Q: What does PBEsol give for the band of the Si-H stretch of SiH bonded to three Si (one mode per cell) at the reacting site after the step O-H* + O-HfCl3* → (O)2HfCl2* + HCl (earlier: HfCl4 binds at O-H and loses Cl as HCl) on fully passivated Si(100)-2×1 with one OH on each dimer atom along one side of the row and one H on each along the other (computational cell 1.2 nm² in area) (remark: not checked against measurements; the product may have lower forms; rough, from few k-points)?
A: The in-plane IR intensity per cell (x + y) is 13 km/mol.

Q: What does rev-vdW-DF2 give for the band of the C-H stretch of CH3 bonded to N (the 3rd highest in wavenumber of 4 such; 3 modes per cell) at the reacting site after the step Ti(NMe2)4 → Ti(NMe2)3* + NMe2* on bare Ru(0001) (1.0 nm² cell) (remark: not checked against measurements; the product may have lower forms)?
A: The out-of-plane IR intensity per cell is 0.1 km/mol.

Task: estimate the r2SCAN+rVV10 result for the band of the antisymmetric Si-C stretch of CH3 bonded to Si (mixed with the rock of CH3 bonded to Si; 3 modes per cell) on α-cristobalite SiO2(101) with 2.4 OSiMe3 and 2.4 OH per nm² (1.6 nm² cell) (remark: not checked against measurements; one of several forms of this termination; less sure, as it couples to atoms that were held).
Answer: out-of-plane IR intensity per cell 1.5 km/mol

Q: What does rev-vdW-DF2 give for the band of the bend of OH bonded to two Al (mixed with the Mo-O stretch of O bonded to Al and Mo; the 2nd highest in wavenumber of 4 such; one mode per cell) at the reacting site after the step O-H* + MoCl5 → O-MoCl4* + HCl on hydroxyl-terminated α-Al2O3(0001) (15.3 μ-OH/nm²) (computational cell 1.4 nm² in area) (remark: not checked against measurements; the product may have lower forms)?
A: The out-of-plane IR intensity per cell is 30 km/mol.

Task: estimate the PBEsol result for the band of the bend of OH bonded to Hf (one mode per cell) at the reacting site before the step O-H* + SiH3(NSi2H6) → O-SiH3* + disilazane on hydroxylated (-111) surface of monoclinic HfO2 with 2.3 terminal OH/nm² and 2.3 bridging OH/nm² (computational cell 1.3 nm² in area) (remark: not checked against measurements).
Answer: out-of-plane IR intensity per cell 16 km/mol

Q: What does rev-vdW-DF2 give for the band of the O-H stretch of hydrogen-bonded OH bonded to Ga and In (the lower in wavenumber of 2 such; one mode per cell) at the reacting site before the step O-H* + O-WF5* → (O)2WF4* + HF (earlier: WF6 binds at O-H and loses F as HF) on amorphous InGaZnO4 with 6.9 OH per nm² (1.2 nm² cell) (remark: not checked against measurements; one small patch, and a learned potential made the glass)?
A: The out-of-plane IR intensity per cell is 11 km/mol.

Q: What does PBEsol give for the band of the antisymmetric N-H stretch of weakly hydrogen-bonded NH2 bonded to Si (one mode per cell) at the reacting site before the step N-HfCl(NH2)2* + NH3 → N-Hf(NH2)3* + HCl (earlier: HfCl4 binds at N-H and loses Cl as HCl, then NH3 replaces the grafted group's Cl with NH2, releasing HCl (twice)) on β-Si3N4(0001) functionalized with NH2 at 6.0/nm² and NH at 6.0/nm² (computational cell 1.5 nm² in area) (remark: not checked against measurements)?
A: The out-of-plane IR intensity per cell is 6.7 km/mol.

Q: What does rev-vdW-DF2 give for the band of the antisymmetric deformation of CH3 bonded to C (mixed with the umbrella of CH3 bonded to C; the lower in wavenumber of 2 such; one mode per cell) at the reacting site before the step Et* + H* → C2H6 (earlier: C2H6 dissociates at a bond to H) on bare (111)-oriented Rh (computational cell 1.0 nm² in area) (remark: not checked against measurements)?
A: The out-of-plane IR intensity per cell is 0.5 km/mol.

Q: What does r2SCAN+rVV10 give for the band of the antisymmetric W-C stretch of C bonded to O, Ru and three W (one mode per cell) at the reacting site after the step Ru(dmbd)(CO)3 → Ru(dmbd)(CO)2* + CO* (dmbd = 2,3-dimethylbutadiene) on bare (110)-oriented W (computational cell 1.1 nm² in area) (remark: not checked against measurements; the product may have lower forms)?
A: The out-of-plane IR intensity per cell is 1.1 km/mol.

Q: What does r2SCAN+rVV10 give for the band of the C-O stretch of CO bonded to three Cu (one mode per cell) at the reacting site after the step Mo(CO)6 → Mo(CO)5* + CO* on bare Cu(111) (0.9 nm² cell) (remark: not checked against measurements; the product may have lower forms)?
A: The out-of-plane IR intensity per cell is 30 km/mol.

Q: What does r2SCAN+rVV10 give for the band of the wag of NH2 bonded to Al (mixed with the bend of NH bonded to Al and Mo; the lower in wavenumber of 2 such; one mode per cell) at the reacting site after the step N-H* + MoO2Cl2 → N-MoO2Cl* + HCl on AlN(10-10) with all Al on-top sites singly occupied by NH2 and all N on-top sites by H (computational cell 0.9 nm² in area) (remark: not checked against measurements; the product may have lower forms; less sure, as it couples to atoms that were held)?
A: The out-of-plane IR intensity per cell is 0.2 km/mol.